First-principles data

Calculations on tetrakis(dimethylamido)zirconium adsorbed on a full inhibitor layer of (dimethylamino)trimethylsilane (bound by SiMe3(NMe2) + H* → SiC3H9* + C2H7N; 3.0 per nm²), less one molecule per cell, on hydroxylated (-111) surface of monoclinic ZrO₂, with 4.5 bridging OH groups per nm² (1.33 nm² cell, gas at 10 Pa) with transition-state theory on ωB97M-V//r2SCAN+rVV10 (remark: not checked against measurements; with estimated vibrations) yield a log10(θ) at adsorption-desorption equilibrium for the intact molecule, 250 °C, reactions ignored of -5.7. Calculations on the reaction of gaseous MoCl₅ with 13/4 SiH₃N(CH₃)₂(g) to give solid MoSi₂, 5/4 SiCl₄(g), 13/4 CH₃NCH₂(g) and 13/2 H₂(g) with rev-vdW-DF2 (remark: this method missed its lab check, putting depositions too far uphill) yield a ΔE_rxn (electronic) of -0.26 eV, a free energy change of the reaction at 200 °C, 1 bar of each gas of -4.67 eV, a free energy change of the reaction at 300 °C, 1 bar of each gas of -5.43 eV and a free energy change of the reaction at 400 °C, 1 bar of each gas of -6.20 eV. With HSE06, we obtain for Se_i (within the layer) in free-standing single-layer GaSe (remark: such values missed their lab check) a (0/−) CTL above the VBM of 2.90 eV, a (0/−) CTL below the CBM of -0.06 eV, an absolute (0/-1) transition level (vacuum level = 0) of -3.41 eV, a (−/2−) CTL above the VBM of 3.04 eV, a (−/2−) CTL below the CBM of -0.19 eV and an absolute (-1/-2) transition level (vacuum level = 0) of -3.27 eV. With PBEsol ΔSCF on r2SCAN geometries, we obtain for As on Ge's site next to interstitial H in diamond-cubic Ge [Fd-3m] (at the measured lattice, charge 0, atom: Ge with 3 Ge at 2.44 to 2.46 Å and 1 As at 2.47 Å, 2.5 Å from the defect) (remark: such values missed their lab check; one k-point can split like atoms by about 0.3 eV) a Ge 2p BE shift vs. pristine crystal of 0.15 eV.